{"formula": "amorphous HfO₂ film surface with an areal OH density of 6.7/nm²", "case": "full inhibitor layer of p-toluidine (bound by toluidine + OH* → C7H8N* + H2O), in-plane cell area 1.19 nm², areal density of 4.2 molecules/nm²", "xc": "optB88-vdW//r2SCAN+rVV10", "remark": "r2SCAN+rVV10 missed its lab check on layers' densities and losses; one patch of a glass that a learned potential made; the full layer is unfavourable at 200 °C and 100 Pa", "reaction energy per molecule, averaged over the layer [eV]": 0.16}